When a (10-10)-oriented ZrPo surface (space group P63/mmc) (d_slab = 6.5 Å) is calculated with BLYP (remark: doubtful), the DOS within ~0.2 eV of E_F is 0.498 states/eV per atom. We ran HSE12s on a (0001) film of Ni2Sn3 (about 12 Å thick, with Ge for the outermost Sn) (remark: doubtful) and found that its DOS within ~0.2 eV of E_F is 0.401 states/eV per atom. When a (100)-oriented YCa4Se5 surface (space group I4/mmm) (d_slab = 8.2 Å) is calculated with PBEsol, the DOS within ~0.2 eV of E_F is 0.259 states/eV per atom. When a (001) film of Sc3BiTe2 (about 12 Å thick (on the ordered crystal's own axes)) is calculated with r2SCAN, the DOS within ~0.2 eV of E_F is 0.798 states/eV per atom. When NbW4 (space group C2/m) is calculated with LDA, the DOS within ~0.2 eV of E_F is 0.405 states/eV per atom. When Rb3As2 (space group C2/c) is calculated with r2SCAN+SOC, the DOS within ~0.2 eV of E_F is 1.064 states/eV per atom. We ran PBEsol on a thin (10-10)-oriented layer of Cd2Pr (~9 Å thick, outermost Cd replaced by Li) and found that its DOS within ~0.2 eV of E_F is 2.657 states/eV per atom, its spin polarization around the Fermi energy is 74.38 % and its largest local magnetic moment (spin contribution) is 2.460 μ_B. We ran HSE06 on a (110)-oriented CsCl-type uranium antimonide surface (d_slab = 10.4 Å) and found that its DOS within ~0.2 eV of E_F is 0.259 states/eV per atom, its spin polarization around the Fermi energy is 37.11 % and its largest local magnetic moment (spin contribution) is 2.738 μ_B. We ran vdW-DF2 on the (11-20) surface of Ru2NiCu5 (space group P3m1) (6.4 Å film) and found that its DOS within ~0.2 eV of E_F is 0.868 states/eV per atom. When a (100)-oriented surface of chromium phosphide (CrP) (space group I41md) (d_slab = 6.0 Å) is calculated with PBEsol (remark: doubtful), the DOS within ~0.2 eV of E_F is 0.720 states/eV per atom, the spin polarization around the Fermi energy is -8.75 % and the largest local magnetic moment (spin contribution) is 2.343 μ_B. When a sheet of Li2RuBr6 (space group P-31m) (1 layer) is calculated with r2SCAN+D3(BJ)-ATM (remark: doubtful: the run may have ended in a false, metastable or unconverged electronic or spin state), the DOS within ~0.2 eV of E_F is 0.497 states/eV per atom. We ran PBEsol on the (001) surface of La3In2Ga2 (space group C2/m) (7.8 Å film) and found that its DOS within ~0.2 eV of E_F is 1.108 states/eV per atom. We ran HSE06 on the (100) surface of YMn2Ge2 (space group I4/mmm) (3.9 Å film) and found that its DOS within ~0.2 eV of E_F is 0.329 states/eV per atom, its spin polarization around the Fermi energy is -7.34 % and its largest local magnetic moment (spin contribution) is 3.959 μ_B. When a (11-20)-oriented ZnZr2N surface (space group R-3m) (d_slab = 8.1 Å) is calculated with r2SCAN, the DOS within ~0.2 eV of E_F is 0.572 states/eV per atom. We ran r2SCAN+SOC on the (110) surface of AuSnBi (space group F-43m) (4.8 Å film) and found that its DOS within ~0.2 eV of E_F is 0.447 states/eV per atom. We ran PBEsol on a (010)-oriented SnInPt2Ba surface (space group P21/m) (d_slab = 4.7 Å) and found that its DOS within ~0.2 eV of E_F is 0.486 states/eV per atom. When Ni2Co3Fe2 (space group C2/m) is calculated with TM, the DOS within ~0.2 eV of E_F is 0.871 states/eV per atom, the spin polarization around the Fermi energy is -65.04 % and the largest local magnetic moment (spin contribution) is 2.721 μ_B. When a (11-20)-oriented Sn2Pd4ScMg surface (space group R-3m) (d_slab = 4.6 Å) is calculated with HSE06, the DOS within ~0.2 eV of E_F is 0.440 states/eV per atom. When a thin (100)-oriented layer of NiRu3Y4 (t_film ≈ 7 Å, surface ∥ parent {110}_cubic) is calculated with rev-vdW-DF2, the DOS within ~0.2 eV of E_F is 1.038 states/eV per atom. We ran BEEF-vdW on the (110) surface of Zr2Ta2Rh (space group I4/mmm) (9.4 Å film) and found that its DOS within ~0.2 eV of E_F is 0.940 states/eV per atom. When a (010)-oriented GaCuAu4 surface (space group Cmmm) (d_slab = 5.4 Å) is calculated with r2SCAN+D3(BJ)-ATM, the DOS within ~0.2 eV of E_F is 0.318 states/eV per atom. We ran HSE03 on the (100) surface of Ca3Mg2Al7 (space group C2/m) (9.2 Å film) (remark: doubtful) and found that its DOS within ~0.2 eV of E_F is 0.398 states/eV per atom. When a (010)-oriented AlNiPt2Co2 surface (space group C2/m) (d_slab = 3.7 Å) is calculated with r2SCAN, the DOS within ~0.2 eV of E_F is 0.858 states/eV per atom, the spin polarization around the Fermi energy is -61.90 % and the largest local magnetic moment (spin contribution) is 2.064 μ_B. When a freestanding sheet of FeTaTe2 (space group P3m1) (1 ML) is calculated with optB86b-vdW, the DOS within ~0.2 eV of E_F is 0.534 states/eV per atom, the spin polarization around the Fermi energy is -46.45 % and the largest local magnetic moment (spin contribution) is 0.897 μ_B. We ran HSE06+D3(BJ) on a freestanding sheet of W3Ta2S10 (space group Cm) (2 layers thick) and found that its DOS within ~0.2 eV of E_F is 0.231 states/eV per atom. We ran HSE06 on a (110)-oriented InZn2Mg3 surface (space group P4/mmm) (d_slab = 4.6 Å) (remark: doubtful) and found that its DOS within ~0.2 eV of E_F is 0.459 states/eV per atom. We ran HSE06 on a (001)-oriented Ru3Cr surface (space group Pmmn) (d_slab = 4.6 Å) and found that its DOS within ~0.2 eV of E_F is 0.910 states/eV per atom. When a (010)-oriented Bi3Sn2Au4 surface (space group C2/m) (d_slab = 8.4 Å) is calculated with r2SCAN+D3(BJ), the DOS within ~0.2 eV of E_F is 0.436 states/eV per atom. When a (110)-oriented CuPt3 surface (space group P4/mmm) (d_slab = 9.7 Å) is calculated with r2SCAN, the DOS within ~0.2 eV of E_F is 1.261 states/eV per atom. We ran r2SCAN on the (110) surface of Ir3ZnGa2 (space group P4/mmm) (4.3 Å film) and found that its DOS within ~0.2 eV of E_F is 0.930 states/eV per atom. We ran PBEsol on a (10-10)-oriented AlHf6As2 surface (space group P-62m) (d_slab = 12.5 Å) and found that its DOS within ~0.2 eV of E_F is 0.897 states/eV per atom. When a (11-20)-oriented Ga2Cu2ScMg surface (space group P-3m1) (d_slab = 6.4 Å) is calculated with LDA, the DOS within ~0.2 eV of E_F is 0.657 states/eV per atom.